Q: What does r²SCAN+rVV10 give for Nb2Pt2S6TeSe [Cm] (remark: doubtful: it includes the strain energy of another functional's geometry)?
A: The energy of mixing from NbPtS3Se and NbPtS3Te in the Pm structure is -6.940 meV/atom.